[r2SCAN] monoclinic aluminum niobate(111) surface (space group C2/m, no. 12), O-terminated, with NbO and Al beneath: outward displacement of the outermost O atoms relative to the slab centre = -0.12 angstrom
[r²SCAN+U] Y2CoS2O14Te2(001) surface (space group P-1, no. 2), terminated by half a plane of Co, with O beneath: outward displacement of the outermost Co atoms relative to the slab centre = -0.60 angstrom
[r2SCAN] ScFe6Ga6 (space group Immm), (011) surface, ending in half a plane of Fe over Ga: outward displacement of the outermost Fe atoms relative to the slab centre = -0.14 angstrom
[r2SCAN] Fe3Al2B2 (space group P2/m), (001) surface, ending in Al over Fe: outward displacement of the outermost Al atoms relative to the slab centre = -0.19 angstrom
[r2SCAN] AgInMo2O8 (silver indium molybdate) (space group P-3m1, no. 164), (10-12)-oriented surface, terminated by O (out of MoO4), with MoO3 (out of MoO4) and AgIn beneath: outward displacement of the outermost O atoms relative to the slab centre = 0.09 angstrom
[r2SCAN] La6Ir3Au2 (space group C2/m), (10-1) surface, ending in La over 2 La: outward displacement of the outermost La atoms relative to the slab centre = -0.04 angstrom
[r²SCAN+U] NiGeO3 (space group Pmma), (201) surface, ending in O over O and O: outward displacement of the outermost O atoms relative to the slab centre = -0.17 angstrom
[r²SCAN+rVV10] SnBi2Te4(10-110) surface (space group R-3m, no. 166), Te-terminated, with Bi beneath: outward displacement of the outermost Te atoms relative to the slab centre = -0.08 angstrom
[r2SCAN] Rb2UO4 (rubidium uranate) (space group I4/mmm, no. 139), (001)-oriented surface, Rb-terminated, with O beneath: outward displacement of the outermost Rb atoms relative to the slab centre = -0.03 angstrom
[r2SCAN] Pt6Si5(100) surface (space group P2_1/m, no. 11), Pt-terminated, with Si and Pt beneath: outward displacement of the outermost Pt atoms relative to the slab centre = -0.06 angstrom
[r2SCAN] TiW (space group P21/m), (010) surface, ending in TiW over TiW: outward displacement of the outermost Ti atoms relative to the slab centre = -0.03 angstrom, outward displacement of the outermost W atoms relative to the slab centre = -0.15 angstrom
[r2SCAN] V4Ag2SrO12(110) surface (space group P4/nbm, no. 125), terminated by half a plane of SrAg, with 2 O beneath: outward displacement of the outermost Sr atoms relative to the slab centre = -0.46 angstrom, outward displacement of the outermost Ag atoms relative to the slab centre = -1.27 angstrom
[r²SCAN+rVV10] Zr2Ba3Se7(001) surface (space group I4/mmm, no. 139), Se-terminated, with Ba beneath: outward displacement of the outermost Se atoms relative to the slab centre = 0.02 angstrom
[r2SCAN] MnAgS2(10-1) surface (space group C2/m, no. 12), S-terminated, with AgMn beneath: outward displacement of the outermost S atoms relative to the slab centre = -0.30 angstrom
[r²SCAN+U] K2Ni(SO4)2·6H2O (space group P21/c), (10-2) surface, ending in half a plane of H over half a plane of H and H: outward displacement of the outermost H atoms relative to the slab centre = -0.79 angstrom
[r2SCAN] Ag2YSi2(112) surface (space group I4/mmm, no. 139), Si-terminated, with YAg2 beneath: outward displacement of the outermost Si atoms relative to the slab centre = 0.05 angstrom